DFT results

At the r2SCAN+D3(BJ)+SOC level, C6H3Cl3 (space group C2/c) shows a computed band gap of 3.96 eV.
According to HSE06+D3(BJ), PtTaS2Se2 (space group C2/m) (on the lattice of HfTaS2Se2) has a computed band gap of 0.00 eV.